Calculated properties

When Ba₂RhAuN in P4/mmm, No. 123 is calculated with DFT-HSE06, the K0 is 63 GPa.
When Pb3S2Se in P21/m is calculated with PET-MAD-S 1.6 (machine-learned potential), the K0 is 53 GPa.
When Nb₅Pt in P1̄, No. 2 is calculated with DFT-r2SCAN, the K0 is 199 GPa.
When ScZrRuCo in F4̄3m, No. 216 is calculated with DFT-PBEsol, the K0 is 165 GPa.
When Cu₃Pt₂Ag₄ in Fmm2, No. 42 is calculated with MACE-MPA-0 (machine-learned potential), the K0 is 115 GPa.
When CdSn₄Te₅ in I4/mmm, No. 139 is calculated with PET-OMat-S (machine-learned potential), the K0 is 40 GPa.
When VRh₅ in Cmmm, No. 65 is calculated with SevenNet-l3i5 (machine-learned potential), the K0 is 255 GPa.
When Sc₂CoAl₃ in P6₃/mmc, No. 194 is calculated with MACE-MPA-0 (machine-learned potential), the K0 is 109 GPa.